- CdZnSi2O6 (space group P3m1): PBEsol formation energy -1.71 eV/atom